Compound, Case, Functional, Remark, Result
tetragonal MoSi2(110) ∥ wurtzite AlN(000-1) (N-terminated) coincidence interface with S on an Si site, "one solute per 0.71 nm² of interface, lattice-matched at 4:9 surface cells with a 0.1° twist, mismatch strain of -2.8% and -3.1% taken up by AlN", RPBE, "not checked against measurements; an idealized interface, with no sites tried inside the AlN", min E_seg vs. substitutional solute in bulk MoSi2 (E_seg < 0: segregation favored) -1.19 eV
"C replacing Si at the coincidence heterointerface of the tetragonal polymorph of MoSi2, (110) face, and the N-terminated (111) face of TiN", "one solute per 0.71 nm² of interface, lattice-matched at 4:9 surface cells with a 0.1° twist, mismatch strain of 0.9% and 0.6% taken up by TiN", RPBE, "not checked against measurements; an idealized interface, with no sites tried inside the TiN", min E_seg vs. substitutional solute in bulk MoSi2 (E_seg < 0: segregation favored) -2.06 eV
Cl occupying Si sites at the (211) twin boundary of C11b MoSi2, "solute on the Si site 3.4 Å away from the interface plane, boundary area of 0.85 nm² per solute atom", r2SCAN meta-GGA, not checked against measurements, "solute segregation energy, referenced to a substitutional site in bulk MoSi2 (negative values favour segregation) 0.10 eV"
As replacing Si at the coincidence interface between tetragonal MoSi2 (110) and body-centred cubic Ta (110), "most open Si lattice site, one substitutional solute per 1.06 nm² of interface, 3:7 surface-cell coincidence, 24.7° rotation between lattices, Ta strain 1.4% / -3.1%", r2SCAN meta-GGA, "not checked against measurements; an idealized interface, with no sites tried inside the Ta", "solute segregation energy, referenced to a substitutional site in bulk MoSi2 (negative values favour segregation) -0.38 eV"